Calculations on the recoil ejection of HfF from the surface of reconstructed clean monoclinic HfO2(001) in which each replaced O then gave way to 2 F, at 2.8 per nm² (one trajectory at a recoil energy of 21.16 eV, collective outward-normal kick to HfF including bridging ligands, 4 Hf-O, 1 Hf-F and 1 F-Hf surface bonds, Hf 1.21 Å below the highest atom, 1.06 nm² cell, 0 K, departing species defined as the kicked atoms and any ligands hanging on them, excluding any that split off) with r²SCAN molecular dynamics yield a surface-normal kinetic energy of the escaping fragment at 13.07 fs of 18.91 eV, a surface-normal kinetic energy of the escaping fragment at 23.72 fs of 16.35 eV, a surface-normal kinetic energy of the escaping fragment at 37.65 fs of 13.08 eV, a surface-normal kinetic energy of the escaping fragment at 52.64 fs of 9.84 eV, a surface-normal kinetic energy of the escaping fragment at 69.54 fs of 7.15 eV and a surface-normal kinetic energy of the escaping fragment at 90.71 fs of 4.66 eV.